DFT results

r²SCAN+rVV10 gives ThRu2Si2 [I4/mmm] a K_0 of 180 GPa.
r²SCAN+U gives KMnW2O8 [P-1] a K_0 of 81 GPa.
DFT-r2SCAN gives copper metavanadate (CuV2O6) [Pbcn] a K_0 of 151 GPa.
DFT-PBEsol predicts that La11AgAl6B60 [P4/mmm] has a K_0 of 156 GPa.